DFT results

Formula & Space group & Method & Remark & E$_{form}$ [eV atom⁻¹] \\
\hline
tetragonal Ni$_4$NbP$_2$ & No. 136 & hybrid DFT (HSE06) & doubtful: it includes the strain energy of another functional's geometry & -0.68 \\
monoclinic TiPt$_3$TeSe$_7$ & No. 8 & rev-vdW-DF2 & doubtful: it includes the strain energy of another functional's geometry & -0.50 \\
Pb3TiO5 & P21 & DFT (LDA) & doubtful: it includes the strain energy of another functional's geometry & -1.91 \\
monoclinic PtNi$_3$Co$_2$Si$_6$ & No. 6 & hybrid DFT (HSE06) & doubtful: it includes the strain energy of another functional's geometry & -0.44 \\